MgAlInSe4 (Imma)
functional: r2SCAN meta-GGA
mean interatomic distance between indium and its 6 nearest neighbouring atoms: 2.732 Å

YSc2In2N5 (Cm)
functional: r2SCAN meta-GGA
mean interatomic distance between indium and its 6 nearest neighbouring atoms: 2.340 Å